DFT results

| Crystal | Symmetry | Functional | Energy of mixing from BaGaBi and BaInBi in the P3m1 structure [meV/atom] |
|---|---|---|---|
| Bi2GaInBa2 | Pm | PBEsol | 4.398 |